DFT results

Within PET-OMat-S (machine-learned potential), trigonal Ge2SiC (P3m1, no. 156) (external pressure of 12 GPa) is found to have a cell volume per atom of 16.1 Å³ per atom.